Computed values

[SOGGA] La2IrPd (Fm-3m): near-Fermi-level density of states (DOS, window half-width ≈ 0.2 eV) = 0.645 states/eV per atom, Fermi-surface average of vF = 5.289 10⁵ m/s
[vdW-DF-C09] Sc₅Pd₂Au (I4/mcm), neutral Sc on the Au site (Sc_Au), 32-atom cell, from the pure elements (remark: doubtful: it includes the strain energy of another functional's geometry): E_f = 2.12 eV
[r2SCAN] Ca₃Nb₂O₈ (C2/m): E_form = -3.17 eV per atom
[r2SCAN] NbMo₃ (Fm-3m), Mn replacing Mo (Mn_Mo) (next to 8 Mo), 16.7% Mn (remark: doubtful: the average over energy may be far from the value at the Fermi level itself, and can even change the other way): near-Fermi-level density of states (DOS, window half-width ≈ 0.4 eV) = 0.602 states/eV per atom